compound	case	method	remark	structural relaxation energy of the q = +2 state from the atomic positions of the q = +1 state [eV]	mean number of phonons emitted (Huang–Rhys factor) on relaxing in charge state +2 from the charge +1 geometry	effective mode energy in charge state +2, one-dimensional +2/+1 configuration coordinate [meV]	structural relaxation energy of the q = +1 state from the atomic positions of the q = +2 state [eV]	mean number of phonons emitted (Huang–Rhys factor) on relaxing in charge state +1 from the charge +2 geometry	effective mode energy in charge state +1, one-dimensional +2/+1 configuration coordinate [meV]
4H-carborundum	fluorine–vacancy complex (F_C–v_C), one C(h) and one C(k) site, total magnetic moment 1 μB in charge state +2 and 0 μB in charge state +1, metastable configuration for charge +2	HISS	it has rearranged away from the named sites; such values missed their lab check	0.75	20	34	0.69	17	37